Simulation summary

With HSE06 + SOC, we obtain for electrons in Bi2Ge2S5 (P-3m1) a S (900 K, doping 1e+18 cm⁻³) of -39 uV/K.

Calculations on Ru₃Co (P6₃/mmc) with r2SCAN yield a magnon bandwidth of 97 meV and a speed of the fastest magnons of 44 km/s.

With r2SCAN, we obtain for Ta₂TiO₆ (P1̄) an electronic density of states N(E_F) with SO coupling of 0.17 per eV per atom and a SOC-corrected cohesive energy of 7.12 eV/atom.

Calculations on FeO3 (C2/m) with r2SCAN+U+rVV10 yield an electron mass parallel to the b-axis of 0.79 m0, an effective mass of electrons at an angle of 8° to the normal of the ab plane of 10 m0 and a conduction-band effective mass at 8° from the a axis of 20 m0.

Calculations on Ga₂PtSr₃ (Pnma) with r2SCAN yield a platinum electric field gradient (V_zz) of 22.5 ×10²¹ V/m² and an asymmetry parameter of the electric field gradient at Pt of 0.19.

Calculations on Mn₇Cr₂Nb₃ (R3̄m) with r2SCAN yield an asymptotic Curie temperature of -2130 K.

Calculations on Al substituting for Sn in KTP-type KSnO₅P (at (0.25, 0.75, 0.8) on Wyckoff site 4a, growth optimized to form this defect) with r2SCAN with HSE06 band edges yield an E_f(q = 0, E_F = E_VBM) of 1.93 eV.

Calculations on F on O's site in alpha-TeO2 (P41212) (in the growth that favours it most) with r2SCAN with HSE06 band edges yield a defect formation energy with E_F halfway between the VBM and CBM of 0.40 eV.

With r2SCAN + SOC, we obtain for electrons in MgOs3B4 (Cmcm) (remark: The undoped crystal's own electrons and holes change the coefficient by 10 μV/K or more up to 10²¹ per cm³ at 300 K, up to 10²¹ at 600 K and up to 10²¹ at 900 K, and the second set's often at heavier doping and lower temperature too. Those values, of which some even have their sign reversed, hang on the overlap, and on giving electrons and holes the same relaxation time. r2SCAN can close a real gap. HSE06 gives these bands no gap) a S (600 K, doping 1e+20 cm⁻³) of 1 uV/K.

With r2SCAN, we obtain for the 193Ir Mössbauer effect in AlIr₂Y₂ (C2/c) an Ir Mössbauer ΔE_Q of -6.12 mm/s, an iridium electric field gradient (V_zz) of -36.6 ×10²¹ V/m² and an asymmetry parameter of the electric field gradient at Ir of 0.73.

Calculations on ordered Cd₀.₂Zn₀.₈Se (R3m) with r2SCAN + SOC yield a relaxation-time-normalized electrical conductivity of the undoped crystal parallel to the a axis at 600 K of 1.4e-05 ×10¹⁸ per Ω m s and an intrinsic electrical conductivity in the c direction divided by the relaxation time at 600 K of 1.2e-05 ×10¹⁸ per Ω m s.

With HSE06 + SOC, we obtain for holes in Cu2ZnO4 (I41/amd) a S (900 K, doping 1e+18 cm⁻³) of 887 uV/K, a S (900 K, doping 1e+19 cm⁻³) of 688 uV/K, a S (900 K, doping 1e+20 cm⁻³) of 490 uV/K and a S (900 K, doping 1e+21 cm⁻³) of 291 uV/K.